DFT results

| compound | symmetry | method | energy of formation [eV/atom] |
|---|---|---|---|
| CdNiTiTe4 | R3m | LDA | -0.24 |